Computed values

We ran optB88-vdW on a neutral Se interstitial in W3MoS7Se (Pm) (24-atom cell, from the pure elements) (remark: doubtful: it includes the strain energy of another functional's geometry) and found that its defect formation enthalpy ΔH_f is 3.06 eV. When neutral antisite Zr on the Sc sublattice in Sc2Hf2Zr (R-3m) (35-atom cell, μ_i = μ_i(pure element)) is calculated with vdW-DF2 (remark: doubtful: it includes the strain energy of another functional's geometry), the defect formation enthalpy ΔH_f is -0.05 eV. We ran rVV10 on a neutral Mo-site vacancy (site 3 of 3) in TaMo3S7Te (P3m1) (36-atom cell, μ_i = μ_i(pure element)) and found that its defect formation enthalpy ΔH_f is 5.86 eV. When a neutral F-site vacancy in BaAlGeF (P4/nmm) (32-atom cell, μ_i = μ_i(pure element)) is calculated with DFT (r2SCAN), the defect formation enthalpy ΔH_f is 5.87 eV. We ran r2SCAN+D3(BJ) on a neutral Sc-site vacancy (5-fold site) in Sc2S (P4/nmm) (S-rich case, periodic cell with 24 atoms) and found that its defect formation enthalpy ΔH_f is -0.13 eV. When a neutral Mg-site vacancy in CaMg4Ag2 (P42/mnm) (28-atom cell, μ_i = μ_i(pure element)) is calculated with DFT-PBEsol, the defect formation enthalpy ΔH_f is 1.23 eV. We ran r2SCAN+SOC on a neutral N interstitial in Ba2S (P4/nmm) (24-atom cell, Ba-rich) and found that its defect formation enthalpy ΔH_f is -1.70 eV. We ran SevenNet-0 (machine-learned potential) on a neutral H interstitial in Ca2Ni4AlSi3 (P-4m2) (30-atom cell, from the pure elements) and found that its defect formation enthalpy ΔH_f is -0.15 eV. When a neutral C vacancy in Sc4GeC2Bi (P-6m2) (32-atom cell, from the pure elements) is calculated with DFT (r2SCAN), the defect formation enthalpy ΔH_f is 2.21 eV. We ran DFT-PBEsol on neutral antisite Al on the Ir sublattice in MgIrRhAl (F-43m) (32-atom cell, μ_i = μ_i(pure element)) (remark: doubtful) and found that its defect formation enthalpy ΔH_f is 0.73 eV. We ran hybrid DFT (HSE06) on neutral antisite C on the B sublattice in Zr6B2CS3 (P-1) (36-atom cell, μ_i = μ_i(pure element)) (remark: doubtful: it includes the strain energy of another functional's geometry) and found that its defect formation enthalpy ΔH_f is -0.47 eV. We ran DFT-PBEsol on a neutral Pd-site vacancy in Ba6RhPd (C2/m) (32-atom cell, μ_i = μ_i(pure element)) and found that its defect formation enthalpy ΔH_f is 1.00 eV. When a neutral Al vacancy in La3Ga3Al (P-1) (28-atom cell, from the pure elements) is calculated with DFT (r2SCAN), the defect formation enthalpy ΔH_f is 1.53 eV. We ran TM on a neutral Te-site vacancy (site 4 of 4) in PtSeTe (P3m1) (36-atom cell, μ_i = μ_i(pure element)) (remark: doubtful: it includes the strain energy of another functional's geometry) and found that its defect formation enthalpy ΔH_f is 1.78 eV. When a neutral Se-on-S antisite (site 2 of 2) in a sheet of Sb2SSeTe (20-atom cell, from the pure elements) is calculated with hybrid DFT (HSE06) (remark: doubtful: it includes the strain energy of another functional's geometry), the defect formation enthalpy ΔH_f is -0.07 eV. We ran DFT-PBEsol on a neutral Rh-site vacancy in AgRhGeS4 (Imma) (28-atom cell, μ_i = μ_i(pure element)) (remark: doubtful) and found that its defect formation enthalpy ΔH_f is 4.44 eV. We ran vdW-DF3-opt1 on a neutral Cu vacancy (16-fold site) in ScCu5 (F-43m) (48-atom cell, Cu-rich) (remark: doubtful: it includes the strain energy of another functional's geometry) and found that its defect formation enthalpy ΔH_f is 1.34 eV. We ran r2SCAN+rVV10 on a neutral Sb vacancy (site 1 of 5) in Ga6PSb5 (P3m1) (36-atom cell, from the pure elements) (remark: doubtful) and found that its defect formation enthalpy ΔH_f is 3.03 eV. When a neutral W-site vacancy (15-fold site) in V8W5 (R-3m) (V-rich case, periodic cell with 52 atoms) is calculated with DFT (r2SCAN), the defect formation enthalpy ΔH_f is 5.31 eV. We ran DFT-PBEsol on a neutral Ag-site vacancy (site 2 of 4) in Ag5Cu3 (Cm) (Cu-rich case, periodic cell with 32 atoms) and found that its defect formation enthalpy ΔH_f is 1.17 eV. We ran hybrid DFT (HSE06) on a neutral Ti-on-Y antisite (site 1 of 2) in Y3TiGa12 (P4/mmm) (32-atom cell, from the pure elements) (remark: doubtful: it includes the strain energy of another functional's geometry) and found that its defect formation enthalpy ΔH_f is 1.12 eV. When a neutral Al interstitial in In4GaAlAs6 (Pm) (24-atom cell, from the pure elements) is calculated with OFR2 (remark: doubtful: it includes the strain energy of another functional's geometry), the defect formation enthalpy ΔH_f is 1.89 eV. We ran optB86b-vdW on neutral antisite Ru on the Bi sublattice in Zr6RuBi2 (P31m) (27-atom cell, μ_i = μ_i(pure element)) (remark: doubtful: it includes the strain energy of another functional's geometry) and found that its defect formation enthalpy ΔH_f is 1.38 eV. We ran hybrid DFT (HSE06) on a neutral Sn-site vacancy (site 2 of 2) in CaSn4Se5 (Immm) (30-atom cell, μ_i = μ_i(pure element)) (remark: doubtful: it includes the strain energy of another functional's geometry) and found that its defect formation enthalpy ΔH_f is 0.94 eV. We ran DFT-PBEsol on a neutral Y vacancy (13-fold site) in Y8Te (P-62m) (27-atom cell, Y-rich) and found that its defect formation enthalpy ΔH_f is 2.05 eV. When a neutral Al-site vacancy (site 2 of 4) in TiWPt2Al4 (Pmm2) (32-atom cell, μ_i = μ_i(pure element)) is calculated with rev-vdW-DF2 (remark: doubtful: it includes the strain energy of another functional's geometry), the defect formation enthalpy ΔH_f is 2.21 eV. When a neutral Rh-on-Ge antisite in Mg2RhAl4Ge2 (C2/m) (36-atom cell, from the pure elements) is calculated with DFT-PBEsol (remark: doubtful), the defect formation enthalpy ΔH_f is -1.41 eV. When a neutral Si-on-Ta antisite (site 2 of 2) in Ta2TiSi3C6 (P3m1) (36-atom cell, from the pure elements) is calculated with SG4 (remark: doubtful: it includes the strain energy of another functional's geometry), the defect formation enthalpy ΔH_f is -0.32 eV. When a neutral N-site vacancy (site 2 of 4) in ordered In0.75Al0.25N (Pc) (32-atom cell, μ_i = μ_i(pure element)) is calculated with r2SCAN+rVV10, the defect formation enthalpy ΔH_f is 2.39 eV. We ran DFT (LDA) on a neutral Br-site vacancy (next to 1 Ca and 2 Hg) in Ca2HgBr6 (C2/m) (27-atom cell, μ_i = μ_i(pure element)) (remark: doubtful: it includes the strain energy of another functional's geometry) and found that its defect formation enthalpy ΔH_f is 2.57 eV. We ran hybrid DFT (HSE06) on a neutral Zn-site vacancy in Hf2ZnC (R-3m) (28-atom cell, μ_i = μ_i(pure element)) (remark: doubtful: it includes the strain energy of another functional's geometry) and found that its defect formation enthalpy ΔH_f is 1.60 eV. We ran DFT-PBEsol on a neutral Si-site vacancy (site 2 of 4) in Si4C (C2/m) (Si-rich case, periodic cell with 30 atoms) and found that its defect formation enthalpy ΔH_f is 2.04 eV.